DFT results

compound  symmetry  theory  result
Ti3Pd4Cu2  C2/c  DFT (r2SCAN)  field gradient Vzz (Cu) 1.96 ×10²¹ V/m²; field gradient's asymmetry (Cu) 0.79; quadrupole coupling size (Cu) 10.4 MHz; highest NQR line (Cu) 5.73 MHz
Sr2Pd4In3Sb  No. 115  DFT (r2SCAN)  field gradient Vzz (Sr) -0.85 ×10²¹ V/m²; field gradient's asymmetry (Sr) 0.55; quadrupole coupling size (Sr) 6.30 MHz; highest NQR line (Sr) 1.02 MHz; field gradient Vzz (Sb) -13.4 ×10²¹ V/m²; field gradient's asymmetry (Sb) 0.00
D019 MoCo3  P63/mmc  DFT (r2SCAN)  field gradient Vzz (Mo) 3.48 ×10²¹ V/m²; field gradient's asymmetry (Mo) 0.94; quadrupole coupling size (Mo) 1.85 MHz; highest NQR line (Mo) 0.494 MHz; field gradient Vzz (Co) 3.38 ×10²¹ V/m²; field gradient's asymmetry (Co) 0.55
YHSe  No. 187  DFT (r2SCAN)  field gradient Vzz (Y) 3.16 ×10²¹ V/m²; field gradient's asymmetry (Y) 0.00; field gradient Vzz (H) -0.48 ×10²¹ V/m²; field gradient's asymmetry (H) 0.00; quadrupole coupling size (H) 0.033 MHz; highest NQR line (H) 0.025 MHz
CaY2Zn  P4mm  DFT (r2SCAN)  field gradient Vzz (Ca) -1.72 ×10²¹ V/m²; field gradient's asymmetry (Ca) 0.00; quadrupole coupling size (Ca) 1.70 MHz; highest NQR line (Ca) 0.363 MHz; field gradient Vzz (Zn) -0.69 ×10²¹ V/m²; field gradient's asymmetry (Zn) 0.00
Ba4CaInAl5  No. 187  DFT (r2SCAN)  field gradient Vzz (Ca) -0.46 ×10²¹ V/m²; field gradient's asymmetry (Ca) 0.00; quadrupole coupling size (Ca) 0.453 MHz; highest NQR line (Ca) 0.097 MHz; field gradient Vzz (In) 4.87 ×10²¹ V/m²; field gradient's asymmetry (In) 0.00
Pd2Au8In  C2/m  DFT (r2SCAN)  field gradient Vzz (Pd) -0.67 ×10²¹ V/m²; field gradient's asymmetry (Pd) 0.33; quadrupole coupling size (Pd) 10.6 MHz; highest NQR line (Pd) 3.13 MHz; field gradient Vzz (In) 1.01 ×10²¹ V/m²; field gradient's asymmetry (In) 0.84
CaSc2Au4Al  No. 166  DFT (r2SCAN)  field gradient Vzz (Ca) -1.68 ×10²¹ V/m²; field gradient's asymmetry (Ca) 0.00; quadrupole coupling size (Ca) 1.65 MHz; highest NQR line (Ca) 0.354 MHz; field gradient Vzz (Sc) 3.49 ×10²¹ V/m²; field gradient's asymmetry (Sc) 0.00
MnTi4S8  C2/m  DFT (r2SCAN)  field gradient Vzz (Mn) -2.35 ×10²¹ V/m²; field gradient's asymmetry (Mn) 0.08; quadrupole coupling size (Mn) 18.8 MHz; highest NQR line (Mn) 5.62 MHz
YScGa6  P4/mmm  DFT (r2SCAN)  field gradient Vzz (Y) 1.53 ×10²¹ V/m²; field gradient's asymmetry (Y) 0.00; field gradient Vzz (Sc) -0.77 ×10²¹ V/m²; field gradient's asymmetry (Sc) 0.00; quadrupole coupling size (Sc) 4.11 MHz; highest NQR line (Sc) 0.882 MHz
Ti2WRh9  No. 160  DFT (r2SCAN)  field gradient Vzz (W) -5.06 ×10²¹ V/m²; field gradient's asymmetry (W) 0.00
BaInPbH  P3m1  r²SCAN+rVV10  field gradient Vzz (Ba) 4.77 ×10²¹ V/m²; field gradient's asymmetry (Ba) 0.00; quadrupole coupling size (Ba) 27.2 MHz; highest NQR line (Ba) 13.6 MHz; field gradient Vzz (In) 4.94 ×10²¹ V/m²; field gradient's asymmetry (In) 0.00
AcRhPO  No. 129  DFT (r2SCAN)  field gradient Vzz (Ac) 2.95 ×10²¹ V/m²; field gradient's asymmetry (Ac) 0.00; field gradient Vzz (P) -2.37 ×10²¹ V/m²; field gradient's asymmetry (P) 0.00; field gradient Vzz (O) 1.25 ×10²¹ V/m²; field gradient's asymmetry (O) 0.00
Sc3RhAl3Sn2  P-62m  DFT (r2SCAN)  field gradient Vzz (Sc) -1.14 ×10²¹ V/m²; field gradient's asymmetry (Sc) 0.91; quadrupole coupling size (Sc) 6.06 MHz; highest NQR line (Sc) 1.18 MHz; field gradient Vzz (Rh) 0.73 ×10²¹ V/m²; field gradient's asymmetry (Rh) 0.00
YPt5Al  No. 123  DFT (r2SCAN)  field gradient Vzz (Y) -2.09 ×10²¹ V/m²; field gradient's asymmetry (Y) 0.00; field gradient Vzz (Al) 0.09 ×10²¹ V/m²; field gradient's asymmetry (Al) 0.00; quadrupole coupling size (Al) 0.318 MHz; highest NQR line (Al) 0.096 MHz
Cs2SiH4F2  No. 12  DFT (r2SCAN)  field gradient Vzz (H) 0.96 ×10²¹ V/m²; field gradient's asymmetry (H) 0.10; quadrupole coupling size (H) 0.067 MHz; highest NQR line (H) 0.052 MHz; field gradient Vzz (F) 10.0 ×10²¹ V/m²; field gradient's asymmetry (F) 0.07